DFT results

[DFT (r2SCAN)] EuZn2Si2 (space group #139): net magnetic moment = 1.39 μB/atom
[r²SCAN+rVV10] Tl2HgReCl8 (space group P-1): net magnetic moment = 0.00 μB/atom
[DFT (r2SCAN)] Sc2MnGe2 (space group #12): net magnetic moment = 0.00 μB/atom
[DFT (r2SCAN)] GdNiC2 (space group Amm2): net magnetic moment = 0.00 μB/atom
[DFT (r2SCAN)] Rh3Pt4 (space group #71): net magnetic moment = 0.44 μB/atom
[DFT (r2SCAN)] Nb4VRh5 (space group #123): net magnetic moment = 0.00 μB/atom
[r²SCAN+rVV10] Rb2KAmCl6 (space group #166): net magnetic moment = 0.60 μB/atom
[r²SCAN+rVV10] CsRbReO4 (space group #82): net magnetic moment = 0.00 μB/atom
[r²SCAN+U] Bi2CuIrO8 (space group #65): net magnetic moment = 0.18 μB/atom
[r²SCAN+U] TlCo2PaO6 (space group Cmcm): net magnetic moment = 0.00 μB/atom
[DFT (r2SCAN)] Ti2V3Al3 (space group Pmmm): net magnetic moment = 0.00 μB/atom
[DFT (r2SCAN)] Li2CoGeS4 (space group Pc): net magnetic moment = 0.00 μB/atom
[r²SCAN+rVV10] OsBr6F2 (space group #14): net magnetic moment = 0.00 μB/atom
[DFT (r2SCAN)] V2RhPt5 (space group Pbam): net magnetic moment = 0.24 μB/atom
[DFT (r2SCAN)] ScRu3Ga2 (space group #65): net magnetic moment = 0.12 μB/atom
[DFT (r2SCAN)] Mo2CrIr5 (space group #38): net magnetic moment = 0.00 μB/atom